DFT results

Crystal; Symmetry; Functional; Result
Sc6SiTe3S2; C2/m; r2SCAN; "ε2^inter(3 eV) 7.5; ε2^inter(5 eV) 7.2"
Al1 La2 Ni2; C2/c; r2SCAN; "ε2^inter(0.5 eV) 79; ε2^inter(0.75 eV) 53; ε2^inter(1 eV) 47; ε2^inter(1.25 eV) 38; ε2^inter(1.5 eV) 31; ε2^inter(2 eV) 21"
Ga1 Ir5; Cmmm; r2SCAN; "ε2^inter(0.5 eV) 94; ε2^inter(0.75 eV) 74; ε2^inter(1 eV) 70; ε2^inter(1.25 eV) 62; ε2^inter(1.5 eV) 52; ε2^inter(2 eV) 40"
La3 Sb5 Ti1; P6_3/mcm; r2SCAN+rVV10; "ε2^inter(3 eV) 16; ε2^inter(5 eV) 9.6"
Ga1 Mo2 Nb6; P-3m1; r2SCAN; "ε2^inter(3 eV) 23; ε2^inter(5 eV) 14"
Au3 Ba2 Ir1 Sn4; P-4m2; r2SCAN; "ε2^inter(0.5 eV) 41; ε2^inter(0.75 eV) 31; ε2^inter(1 eV) 33; ε2^inter(1.25 eV) 31; ε2^inter(1.5 eV) 21; ε2^inter(2 eV) 11"
Pd2 Zn1 Zr2; P4/mbm; r2SCAN; "ε2^inter(3 eV) 15; ε2^inter(5 eV) 8.7"
Au3 Ta1; P-6m2; r2SCAN; "ε2^inter(0.5 eV) 20; ε2^inter(0.75 eV) 38; ε2^inter(1 eV) 41; ε2^inter(1.25 eV) 43; ε2^inter(1.5 eV) 50; ε2^inter(2 eV) 23"
Ga1 In1 Pd1 Zn1; Cm; r2SCAN; "ε2^inter(0.5 eV) 17; ε2^inter(0.75 eV) 36; ε2^inter(1 eV) 36; ε2^inter(1.25 eV) 31; ε2^inter(1.5 eV) 36; ε2^inter(2 eV) 26"
Cu2Au6Ga; P42/mnm; r2SCAN; "ε2^inter(3 eV) 8.8; ε2^inter(5 eV) 5.6"
Ce1 Cu2 Si2; I4/mmm; r2SCAN; "ε2^inter(0.5 eV) 60; ε2^inter(0.75 eV) 60; ε2^inter(1 eV) 30; ε2^inter(1.25 eV) 23; ε2^inter(1.5 eV) 21; ε2^inter(2 eV) 21"
V5Zn; C2/m; r2SCAN; "ε2^inter(0.5 eV) 116; ε2^inter(0.75 eV) 72; ε2^inter(1 eV) 51; ε2^inter(1.25 eV) 40; ε2^inter(1.5 eV) 32; ε2^inter(2 eV) 25"
Ba2Pd4Sn3Ge; P-4m2; r2SCAN; "ε2^inter(3 eV) 5.4; ε2^inter(5 eV) 6.3"
Cu1 La1 Sn1; P6_3/mmc; r2SCAN; "ε2^inter(0.5 eV) 5.6; ε2^inter(0.75 eV) 13; ε2^inter(1 eV) 44; ε2^inter(1.25 eV) 31; ε2^inter(1.5 eV) 25; ε2^inter(2 eV) 13"
La1 Se5 Th4; C2/m; r2SCAN+rVV10; "ε2^inter(0.5 eV) 23; ε2^inter(0.75 eV) 52; ε2^inter(1 eV) 31; ε2^inter(1.25 eV) 15; ε2^inter(1.5 eV) 9.0; ε2^inter(2 eV) 4.2"
YPd2Zn; Pmmn; r2SCAN; "ε2^inter(0.5 eV) 60; ε2^inter(0.75 eV) 55; ε2^inter(1 eV) 33; ε2^inter(1.25 eV) 24; ε2^inter(1.5 eV) 15; ε2^inter(2 eV) 9.6"
Hf4RhAl; I422; r2SCAN; "ε2^inter(0.5 eV) 100; ε2^inter(0.75 eV) 87; ε2^inter(1 eV) 65; ε2^inter(1.25 eV) 47; ε2^inter(1.5 eV) 29; ε2^inter(2 eV) 16"
In1 Mg1 Pd6; I4mm; r2SCAN; "ε2^inter(3 eV) 10; ε2^inter(5 eV) 5.1"
Au1 Ga1 Pt1; Imm2; r2SCAN; "ε2^inter(0.5 eV) 76; ε2^inter(0.75 eV) 54; ε2^inter(1 eV) 42; ε2^inter(1.25 eV) 29; ε2^inter(1.5 eV) 21; ε2^inter(2 eV) 18"
Bi2 Nb3 Se6; P6_3/mcm; r2SCAN+rVV10; "ε2^inter(0.5 eV) 7.3; ε2^inter(0.75 eV) 5.7; ε2^inter(1 eV) 10; ε2^inter(1.25 eV) 9.0; ε2^inter(1.5 eV) 12; ε2^inter(2 eV) 11"
Ag2 La1 Zn3; Cmcm; r2SCAN; "ε2^inter(0.5 eV) 91; ε2^inter(0.75 eV) 53; ε2^inter(1 eV) 36; ε2^inter(1.25 eV) 27; ε2^inter(1.5 eV) 23; ε2^inter(2 eV) 20"
Au1 Ca2 Sb1; Amm2; r2SCAN+rVV10; "ε2^inter(3 eV) 11; ε2^inter(5 eV) 7.1"
Cu3Ag; Cmmm; r2SCAN; "ε2^inter(3 eV) 6.1; ε2^inter(5 eV) 5.1"
La4 Ni3 Sb8; P-4m2; r2SCAN+rVV10; "ε2^inter(0.5 eV) 74; ε2^inter(0.75 eV) 42; ε2^inter(1 eV) 26; ε2^inter(1.25 eV) 17; ε2^inter(1.5 eV) 12; ε2^inter(2 eV) 9.0"
Ag2 Al3 Ga4; P-1; r2SCAN; "ε2^inter(3 eV) 11; ε2^inter(5 eV) 2.3"
Ir4 La2 Sb1 Sn3; P-4m2; r2SCAN; "ε2^inter(0.5 eV) 39; ε2^inter(0.75 eV) 39; ε2^inter(1 eV) 44; ε2^inter(1.25 eV) 29; ε2^inter(1.5 eV) 21; ε2^inter(2 eV) 16"
KTl3(CO3)4; R32; r2SCAN; "ε2^inter(3 eV) 1.5; ε2^inter(5 eV) 0.98"
Ag2 Ga2 Mg4 Zn1; P-1; r2SCAN; "ε2^inter(3 eV) 9.5; ε2^inter(5 eV) 2.1"
Dy1 Zn5; P6/mmm; r2SCAN; "ε2^inter(3 eV) 24; ε2^inter(5 eV) 8.0"
Ca3 Cu4 Zn4; I-43m; r2SCAN; "ε2^inter(3 eV) 6.6; ε2^inter(5 eV) 4.2"
Sc1 Zn6 Zr1; Amm2; r2SCAN; "ε2^inter(0.5 eV) 91; ε2^inter(0.75 eV) 62; ε2^inter(1 eV) 52; ε2^inter(1.25 eV) 28; ε2^inter(1.5 eV) 23; ε2^inter(2 eV) 16"
Al3 Ca2 Ge1; Pmm2; r2SCAN; "ε2^inter(3 eV) 16; ε2^inter(5 eV) 5.7"